Calculated properties

[r2SCAN+rVV10] InNbO4 (space group P2/c): energy of formation = -2.56 eV/atom
[hybrid DFT (HSE06)] V2CrSbO8 (space group C2/m, no. 12): energy of formation = -2.20 eV/atom
[DFT (r2SCAN)] Sn2Ga2In2Mn6Li (space group Amm2, no. 38): energy of formation = -0.13 eV/atom
[DFT (PBE)] Pb3Na (space group Pm-3m, no. 221): energy of formation = -0.11 eV/atom